Computed values

rev-vdW-DF2 run on SiCl3F on the mixed cobalt/silicon-terminated CoSi2 (110) surface finished: F-Si bond length within the adsorbate = 1.59 Å, Si-Cl bond length within the adsorbate = 2.03 Å
r2SCAN run on amorphous-phase Ga2O3, Ga atom (bonded to 4 O; 3.09 Å from the defect) at interstitial H (charge +1; as a hydroxyl; nearest metals Ga at 2.5 Å, Ga at 2.5 Å, Ga at 2.6 Å, Ga at 2.8 Å and Ga at 2.8 Å) (remark: such values missed their lab check; a learned potential made the glass) finished: quadrupole coupling C_Q of ⁷¹Ga = 6.7 MHz, field-gradient asymmetry η = 0.49
PBE0-D3(BJ) on r2SCAN+rVV10 geometries run on vitreous Al2SiO5, reaction Si-O + H2 → Si-H + H-O of one molecule with one Si-O bond, at one 1.57 Å bond chosen for a low-energy saddle point, where the Si under attack has 4 O neighbours and the leaving O has 1 Si and 1 Al, its other bond lying at 147° to this one (remark: a learned potential made the glass; the attacked bond doesn't fully break) finished: calculated gap of the cell at Γ (in the product) = 5.83 eV
RPBE run on C replacing Si at the coincidence heterointerface of the tetragonal polymorph of WSi2, (110) face, and the N-terminated (111) face of TiN, Γ = 1/0.71 atoms/nm², 4:9 interface supercell, twisted by 0.2°, TiN lattice strained 1.2% and 0.4% (remark: the same calculation in r2SCAN missed its lab check; an idealized interface, with no sites tried inside the TiN; the fracture surfaces are metastable) finished: Rice-Wang change in the work of separation per solute atom (negative if embrittling) (solute on the WSi2 fracture surface) = -0.07 eV